Crystal, Space group, System, Functional, Bulk modulus [GPa]
Ni2 Sc1 Zn1, P4/mmm, constrained to the TiNi2Zn lattice, PBEsol, 190